First-principles data

crystal	symmetry	theory	remark	Debye temperature (elastic) [K]
In3PAs2	Imm2	GGA-PBEsol	doubtful	244.6